Formula  Case  Functional  Remark  Reaction barrier referenced to the separately adsorbed reactants [eV]
surface step IrCl* + H* → Ir* + HCl* on the Ir(111) surface  -  optB88-vdW//rev-vdW-DF2  the same calculation in rev-vdW-DF2 missed its lab check; only an estimate, as no saddle converged; the top lies below the separated reactants or products  1.99
reaction of adsorbed MoF6 with adsorbed H to give adsorbed MoF5 and adsorbed HF on Mo(110) pre-covered with 10.7 H atoms per nm²  in-plane cell area 1.12 nm²  r²SCAN+rVV10//rev-vdW-DF2  the same calculation in rev-vdW-DF2 missed its lab check on clean surfaces' barriers; a bond is so stretched that an adsorbate may be little more than its pieces; an adsorbed state may be short-lived; a ligand has nearly left the adsorbed molecule  1.29
the reaction Ru(Me-amd)2(CO)2* + O* → Ru(Me-amd)(CO)2* + CH3NC(CH3)(O)NCH3* on Ru(10-11)  Me-amd: N,N'-dimethylacetamidinate  r²SCAN+rVV10//rev-vdW-DF2  the same calculation in rev-vdW-DF2 missed its lab check; the saddle is only one stage's, and another may be higher; DFT didn't follow the whole path  1.80
reaction Ti(N(CH3)2)* + H* → Ti* + HN(CH3)2* on Si/Ti-terminated C54-TiSi2(131) (axes a < b < c)  -  r²SCAN+rVV10//rev-vdW-DF2  the same calculation in rev-vdW-DF2 missed its lab check  1.29
elementary step CH3C(O)CHCHCHCH* + O* → CH2C(O)CHCHCHCH* + OH* on Rh(111)  -  r²SCAN+rVV10//rev-vdW-DF2  the same calculation in rev-vdW-DF2 missed its lab check; the barrier may be too low, as DFT didn't follow the whole path; the slab's lower magnetic state isn't used  1.12
the reaction TaNCl3* + H* → TaNCl2* + HCl* on N-terminated ε-TaN(10-11)  -  optB88-vdW//rev-vdW-DF2  the same calculation in rev-vdW-DF2 missed its lab check; probably too high; only an estimate, as no saddle converged; a reactant or product has no intact minimum  3.11
the reaction CH2C(O)CHNCH2O* + O* → CH2C(O)CHNCHO* + OH* on Cu(111)  -  r²SCAN+rVV10//rev-vdW-DF2  the same calculation in rev-vdW-DF2 missed its lab check  0.98
reaction Al(CH3)2Cl* + IrCl(CO)3* → Al(CH3)2Cl2* + Ir(CO)3* on the Al/Ir-terminated IrAl(110) surface  -  rev-vdW-DF2  this method missed its lab check; only an estimate, as no saddle converged; further bonds break past the saddle  1.37
CH(ad) + O(ad) → C(ad) + OH(ad) on (0001)-oriented Co  -  RPBE//rev-vdW-DF2  -  1.72